DFT results

## Zr4P3N in Pm-3m, cubic
DFT (PBEsol) results
N(E) within ~0.4 eV of EF: 0.427 states/eV per atom
Hill shear modulus: 84.71 GPa
Young's modulus (Voigt–Reuss–Hill average): 216.3 GPa
highest phonon frequency at q = 0 for the cell used in the calculation: 401.1 cm⁻¹
Poisson's ratio (Voigt–Reuss–Hill average): 0.277
vL (polycrystal): 6.810 km/s

## Sc4HfZrCo6 in I4/mmm
hybrid DFT (HSE06) results
N(E) within ~0.4 eV of EF: 0.374 states/eV per atom
DOS spin polarization near EF: 16.27 %
largest single-site spin moment (m_max): 1.532 μB
ΔE_mix vs. P4/mmm Sc2ZrCo3 and P4/mmm Sc2HfCo3: 0.180 meV/atom

## ordered NbAs0.125P0.875 in Cmm2, orthorhombic, -0.8% biaxial strain in the (010) plane
r2SCAN+SOC results
N(E) within ~0.4 eV of EF: 0.219 states/eV per atom
E_strain: 2.082 meV/atom
⟨σ∥⟩ (tension positive): -2.617 GPa

## Ti2InN in C2/m
DFT-LDA results
N(E) within ~0.4 eV of EF: 0.586 states/eV per atom

## LaFeMnSi2 in F222, orthorhombic
DFT (r2SCAN) results
remark: doubtful
N(E) within ~0.4 eV of EF: 0.567 states/eV per atom
DOS spin polarization near EF: 30.54 %
highest phonon frequency at q = 0 for the cell used in the calculation: 372.7 cm⁻¹
largest single-site spin moment (m_max): 3.555 μB

## ordered BaPtZn0.25Cd0.75 in Imm2, orthorhombic
DFT (r2SCAN) results
N(E) within ~0.4 eV of EF: 0.434 states/eV per atom
highest phonon frequency at q = 0 for the cell used in the calculation: 161.4 cm⁻¹
ΔE_mix vs. P63/mmc BaPtZn and P63/mmc BaPtCd: 4.782 meV/atom

## Ba4In5GaSi2 in Imm2
hybrid DFT (HSE06) results
N(E) within ~0.4 eV of EF: 0.386 states/eV per atom

## Sc2BiO2 in I4/mmm, tetragonal
DFT-LDA results
N(E) within ~0.4 eV of EF: 0.127 states/eV per atom